Calculated properties

Within RPBE//rev-vdW-DF2, the dissociation of adsorbed AlHCl2 into adsorbed AlHCl and Cl on Ru(0001) (remark: the saddle is mainly another motion than the bond's breaking) is found to have an activation barrier relative to the adsorbed reactant of 0.11 eV and an E_TS relative to the gas-phase reactant of -1.93 eV.

Within optB88-vdW//rev-vdW-DF2, the reaction SiH3* → SiH2* + H* on Mo(321) (remark: the same calculation in rev-vdW-DF2 missed its lab check) is found to have an activation barrier relative to the adsorbed reactant of 0.11 eV.